According to TASK on r²SCAN+rVV10 geometries, a wurtzite AlN(0001) capacitor with Ru(0001) electrodes under short-circuit boundary conditions (8 cation planes thick, hcp Ru strained to fit the film, abrupt single-domain model, with 1/3 H added for each outermost cation at its top interface, polarized away from the top interface) (remark: the same calculation in HSE06 missed its lab check; sensitive to the k-mesh) has an electron barrier Φ<sub>e</sub> at the interface with negative bound polarization charge of 3.97 eV, a Schottky barrier for electrons Φ<sub>Bn</sub> (P toward the contact) of 4.03 eV, a hole Schottky barrier height with polarization pointing away from the interface of 2.04 eV and a Schottky barrier for holes Φ<sub>Bp</sub> (P toward the contact) of 1.98 eV.
According to r²SCAN+rVV10, CF adsorbed on bare monoclinic HfO2(-111) (coverage 0.76 per nm², intact) (remark: at best metastable, as a reacted form is lower in r2SCAN+rVV10; a bond of the surface opens) has a shortest C-Hf bond length between adsorbate and surface of 2.25 angstrom, a shortest C-O bond length between adsorbate and surface of 1.39 angstrom and a largest change in carbon-fluorine bond length on adsorption of 0.074 angstrom.
At the HSE06 level, N on C's site with added H near the interface of SiO2 on the polar faces of 4H-SiC (3.9 Å into the 4H-SiC from interface 1, the Si face, (0001), of 4H-SiC against SiO2) (remark: one site in one model; the passivant doesn't stay bonded at the defect; not checked against measurements) shows an E<sub>b</sub> (positive = bound) vs. H_i at 7.0 Å depth in 4H-SiC, E<sub>F</sub> = (E<sub>V</sub> + E<sub>C</sub>)/2 of 4H-SiC of 0.51 eV and a H trapping energy relative to the H interstitial 7.0 Å into 4H-SiC (positive = bound), E<sub>F</sub> = E<sub>C</sub> of 4H-SiC of 0.96 eV.
According to HSE06, the Al-C pair (AlB–CB) in h-boron nitride (P6<sub>3</sub>/mmc) (at the measured lattice, charge 0, spin 1/2, about C1 symmetry, nucleus: B with 3 N at 1.45 Å, 2.48 Å from the atom with the most spin) has a ¹¹B quadrupolar coupling constant C<sub>Q</sub> of 3.47 MHz, an EFG asymmetry parameter η of 0.04, a Voronoi spin population of the atom of 0.029 electrons, a s-projected spin magnetization within the atom's PAW sphere of 0.001 electrons and a p-orbital spin population in the atom's PAW sphere of 0.015 electrons.